DFT results

Na3IBr6 (#14) was studied in r2SCAN+rVV10, where its E_hull equals 71 meV atom⁻¹, its E_coh equals 2.40 eV/atom, its crystal density equals 3.69 g/cc and its SOC-corrected formation energy equals -1.025 eV/atom.

CsSiBO4 (#33) was studied in r2SCAN meta-GGA, where its E_hull equals 19 meV atom⁻¹, its E_coh equals 5.99 eV/atom and its crystal density equals 4.16 g/cc.

Within r2SCAN meta-GGA, zirconium titanium silver nitride (ZrTi2AgN) (#123) is found to have a Fermi-level DOS projected onto Zr 4d orbitals (per eV per Zr atom) of 0.46, a Fermi-level DOS projected onto Ti 3d orbitals (per eV per Ti atom) of 0.70, a Fermi-level DOS projected onto Ag 4d orbitals (per eV per Ag atom) of 0.052 and a Fermi-level DOS projected onto N 2p orbitals (per eV per N atom) of 0.028.

LaCuO3 (P4/mbm) was studied in r2SCAN meta-GGA, where its O 2p electron count per atom (filled states) equals 4.9 and its barycentre of the filled part of the O 2p band referenced to the valence band edge Ev equals -2.85 eV.